Simulation summary

formula & theory & work of separation [J/m2] & closest atomic contact across the interface [Å] & CPD [eV] \\
\hline
Mo3Ge(100) on top of Cu(110), fit 4 & r²SCAN+rVV10 & 3.78 & 2.38 & -0.467 \\